First-principles data

1. Mn2YSi2 [I4/mmm, no. 139]: r2SCAN average energy of a set of vacancies 2.43 eV
2. Er2CO [C2/c, no. 15]: r2SCAN ΔEf -2.0 eV/atom
3. TiHfO4 [P2_12_12, no. 18]: r2SCAN (on a learned potential's structures, which DFT didn't relax again where its forces were small, with any size correction from that potential's own relaxations) diffusion barrier of interstitial copper along the most favourable path 0.669 eV
4. perovskite-type Rh3LuB(221) surface: PBEsol electron work function 4.4 eV
5. Lu2MoTc3 [P63/mmc]: r2SCAN calculated density 11.39 g/cc, energy relative to competing phases -4 meV per atom, cohesive energy of the solid 5.73 eV/atom, electronic density of states at the Fermi level N(EF) 0.70 per eV per atom
6. Ag7Sn3 [P21/m]: r2SCAN+rVV10 compression modulus 89 GPa
7. Ir3Co7(110) surface [Amm2, no. 38]: r2SCAN surface formation energy 2.5 J/m^2
8. Al40GaSc23O96 [C222, no. 21]: r2SCAN calculated density 3.89 g/cc, energy relative to competing phases 37 meV per atom, cohesive energy of the solid 6.65 eV/atom
9. ZrHf2As(023) surface [Cmcm, no. 63]: r2SCAN surface formation energy 2.0 J/m^2
10. GaHg2AgS4(101) surface [I-42m, no. 121]: r2SCAN surface formation energy 0.3 J/m^2
11. ZnCu2SiSe2S2(101) surface [Pc, no. 7]: r2SCAN surface formation energy 0.5 J/m^2
12. Pt2Ba7Na3 [Cmmm, no. 65]: r2SCAN ΔEf -0.4 eV/atom